{"compound": "orthorhombic ordered Hf₀.₅Zr₀.₅Se₅", "space_group": "Amm2, orthorhombic", "method": "optB88-vdW", "heat of formation [eV atom⁻¹]": -0.71}
{"compound": "In3Al2Sb5", "space_group": "I-4m2", "system": "(100) surface, 6.8 Å film", "method": "r2SCAN", "surface energy γ [J/m2]": 0.54}
{"compound": "rhombohedral HfTa₂Nb₂C₅", "space_group": "R3̄m, rhombohedral", "system": "W at the Ta position (WTa), 1 of 8 replaced", "method": "r²SCAN+D3(BJ)", "substitution energy [eV]": 1.87}
{"compound": "MgZn2-type Na₂Ba", "system": "In at the Na position (InNa) (site 1 of 2), 1 of 24 replaced", "method": "r2SCAN", "a-axis lattice constant [Å]": 7.306, "cell parameter along the c axis [Å]": 11.84, "doped-site bond distance d_avg, averaged over the 6 nearest neighbours [Å]": 3.533, "relative change in volume per atom [%]": -3.157}
{"compound": "kesterite-type Cu₂ZnGeTe₄", "system": "Sn at the Zn position (SnZn), 1 of 4 replaced", "method": "HSE06", "remark": "doubtful", "substitution energy [eV]": 2.13}
{"compound": "tetragonal H₄NI", "space_group": "P4/nmm, tetragonal", "system": "2D slab, layer count 1", "method": "BEEF-vdW", "electron affinity [eV]": 2.96}
{"compound": "PdAg₄Sn", "system": "slab cut parallel to the (100) plane, thickness ≈ 9 Å, indices referred to the ordered cell, Cu substituted for the outermost Ag", "method": "TM", "average DOS within approximately ±0.2 eV of the Fermi level [states/eV per atom]": 0.423}
{"compound": "LiSbS2", "space_group": "R-3", "method": "PBEsol+D3(BJ)", "calculated maximum bandgap in the neighbourhood of the Fermi energy [eV]": 0.570, "calculated energy gap between occupied and unoccupied states [eV]": 0.570}